Within r²SCAN+rVV10, the magnesium beryllium hydride MgBeH4 (No. 141) is found to have a cell volume per atom of 8.1 Å^3/atom. PtO2 (platinum dioxide) (No. 60) was studied in r²SCAN, where its magnetic moment equals 0.00 μB per atom. Within r²SCAN, SrInSn4 intermetallic (No. 71) is found to have a magnetic moment of 0.00 μB per atom. Within phonons alone in r²SCAN, at 300 K, Co3Cu2Al9 intermetallic (No. 194) (spin-orbit: if heavy) is found to have a phonon-limited electrical resistivity at room temperature of 23.86 μΩ·cm and a r2SCAN electron mean free path at room temperature, including any spin-orbit correction of 16.6 nm. Within r²SCAN+rVV10 with the gap of HSE06, with independent particles, Zn3Ru8Te19 (Pmn21) (gap: HSE06, wavelength: 365, period: 100, width: 30, height: 150) is found to have a n (film, λ = 365 nm) of 4.11 and a film k at 365 nm of 2.39. A (112) slab of ZrNiAl2 intermetallic (No. 63) (non-spin-polarized) was studied in r²SCAN+rVV10, where its surface energy γ equals 2.12 J m⁻². TcTeSe (F-43m) was studied in HSE, where its calculated bandgap equals 0.36 eV. A (0001) slab of mercury tantalum sulfide HgTaS2 (No. 166) was studied in r²SCAN+rVV10, where its surface energy γ equals 0.25 J m⁻². A (001) slab of thallium silver telluride TlAgTe (No. 62) was studied in r²SCAN+rVV10, where its surface energy γ equals 0.46 J m⁻². The (100) surface of Rb3Cu5Se5 (C2221) was studied in r²SCAN+rVV10, where its surface energy γ equals 0.25 J m⁻². the Br1 Cl2 In2 (221) surface (No. 123) was studied in r²SCAN+rVV10 (remark: perhaps lowered by a distortion), where its surface energy γ equals 0.05 J m⁻². WNi4 (I4/m) was studied in phonons alone in r²SCAN, at 300 K, where its mean free path of conduction electrons at room temperature with the r2SCAN meta-GGA equals 5.2 nm.